Calculated properties

NbMoTi4Si2C8 (Pm, monoclinic)
functional: r²SCAN
E_form: -0.15 eV/atom

NaLi2Rh3Te6 (R-3)
functional: optB88-vdW
remark: doubtful: it includes the strain energy of another functional's geometry
E_form: -0.57 eV/atom

V2MoSe6 (P-1, triclinic)
functional: BEEF-vdW
remark: doubtful: it includes the strain energy of another functional's geometry
E_form: -0.57 eV/atom

WTiCo8Al2 (P3m1)
functional: r²SCAN
remark: doubtful
E_form: -0.13 eV/atom

NaScRuH6 (F-43m, cubic)
functional: RPA@r2SCAN
remark: doubtful: it includes the strain energy of another functional's geometry
E_form: -0.41 eV/atom

AuPF6 (Fm-3m, cubic)
functional: SevenNet-l3i5 (machine-learned potential)
E_form: -2.01 eV/atom

PbWF6 (I4/m, tetragonal)
functional: LDA
remark: doubtful: it includes the strain energy of another functional's geometry
E_form: -2.41 eV/atom

Zr2Cu3AgGe4 (C222, orthorhombic)
functional: GGA-PBEsol
E_form: -0.29 eV/atom

FeMnCo2Ni8 (P-31m, trigonal)
functional: r²SCAN
E_form: -0.04 eV/atom

Na3AsS4 (I-42m, tetragonal)
functional: LAK
remark: doubtful: it includes the strain energy of another functional's geometry
E_form: -0.94 eV/atom

FeCoAl (I4mm, tetragonal)
functional: GGA-PBEsol
E_form: -0.29 eV/atom

Tl5CuO2Te (P4/mmm)
functional: r2SCAN+rVV10
remark: doubtful: it includes the strain energy of another functional's geometry
E_form: -0.39 eV/atom

RbLiCuP (P21/m, monoclinic)
functional: HSE
E_form: -0.47 eV/atom

SnPt4S7Se3 (P3m1)
functional: PET-OMat-S (machine-learned potential)
remark: doubtful: it includes the strain energy of another functional's geometry
E_form: -0.35 eV/atom

Co5B2 (C2/c, monoclinic)
functional: vdW-DF
remark: doubtful: it includes the strain energy of another functional's geometry
E_form: -0.11 eV/atom

PbCd3SeTe3 (R3m, rhombohedral)
functional: r²SCAN
E_form: -0.53 eV/atom

KVN2 (Fd-3m)
functional: PET-OMat-S+D3(BJ) (machine-learned potential)
E_form: -0.79 eV/atom

Fe5Pd6Ge (Immm, orthorhombic)
functional: GGA-PBEsol
E_form: -0.11 eV/atom

Pt2PdSe6 (P-31c, trigonal)
functional: MACE-MPA-0 (machine-learned potential)
remark: doubtful: it includes the strain energy of another functional's geometry
E_form: -0.34 eV/atom

LaAlO3 (P3m1, trigonal)
functional: r²SCAN
E_form: -3.04 eV/atom
observed: LaAlO3 (perovskite, R-3c): formation enthalpy -1801.6 kJ/mol, or -3.7345 eV/atom (298 K)

Ga7P2Bi2Sb3 (R3m)
functional: optPBE-vdW
E_form: -0.11 eV/atom

SrNiH6 (R-3m, rhombohedral)
functional: MACE-MPA-0+D3(BJ) (machine-learned potential)
E_form: -0.34 eV/atom

V3W3Sb2 (R32)
functional: GGA-PBEsol
E_form: 0.01 eV/atom

Hf2TaSi2Ge (Cmmm, orthorhombic)
functional: HSE
E_form: -0.40 eV/atom

LiCrSe2 (R-3m)
functional: MS2
remark: doubtful: it includes the strain energy of another functional's geometry
E_form: -1.01 eV/atom

CoNi3SiGe (P-6m2)
functional: r²SCAN
E_form: -0.28 eV/atom

Ti7Co (Im-3m)
functional: r²SCAN
E_form: 0.08 eV/atom

YTiF6 (Fm-3m, cubic)
functional: LDA
E_form: -3.99 eV/atom

Hf4C3N (Cmmm, orthorhombic)
functional: r²SCAN
E_form: -1.45 eV/atom

TaMo2 (Fd-3m, cubic)
functional: MS-B86bl
E_form: 0.07 eV/atom

LaPtAlO6 (P312, trigonal)
functional: r²SCAN
E_form: -2.14 eV/atom

Cs2Eu2PAs (P4mm, tetragonal)
functional: HSE
remark: doubtful: it includes the strain energy of another functional's geometry
E_form: -0.86 eV/atom